Simulation summary

We ran DFT-r2SCAN on La3Ge (Pm-3m) (on the lattice of La3Sn) and found that its electronic DOS in a window of about ±0.2 eV centered on the Fermi energy is 1.297 states/eV per atom, its orientationally averaged unscreened plasma frequency is 4.358 eV and its bulk resistivity × MFP, directional mean is 10.90 10⁻¹⁶ Ω m².
When TaPdCu4 (F-43m) is calculated with DFT (LDA), the electronic DOS in a window of about ±0.2 eV centered on the Fermi energy is 0.567 states/eV per atom.
We ran DFT-HSE06 on Ga$_5$NAs$_4$ (R3m) and found that its electronic DOS in a window of about ±0.2 eV centered on the Fermi energy is 0.036 states/eV per atom.
We ran SG4 on MgNbPd$_6$ (P4/mmm) and found that its electronic DOS in a window of about ±0.2 eV centered on the Fermi energy is 0.451 states/eV per atom.
We ran optB88-vdW on HfSeTe (P3m1) and found that its electronic DOS in a window of about ±0.2 eV centered on the Fermi energy is 0.197 states/eV per atom.
When Ga$_3$AlN$_2$As$_2$ (R3m) (using the Ga$_3$AlN$_2$P$_2$ cell parameters) is calculated with DFT-r2SCAN, the electronic DOS in a window of about ±0.2 eV centered on the Fermi energy is 0.096 states/eV per atom.
We ran optB88-vdW on Hf2Mo (I4/mmm) (on the lattice of Nb2Mo) and found that its electronic DOS in a window of about ±0.2 eV centered on the Fermi energy is 1.352 states/eV per atom and its mean magnitude of the group velocity on the Fermi surface is 3.626 10⁵ m/s.
When ZrCuSn (P6$_3$mc) (+1% equibiaxial strain in (0001)) is calculated with DFT-r2SCAN, the electronic DOS in a window of about ±0.2 eV centered on the Fermi energy is 0.325 states/eV per atom, the ΔE vs. the undeformed cell is 2.589 meV/atom and the mean in-plane stress (negative in compression) is 2.272 GPa.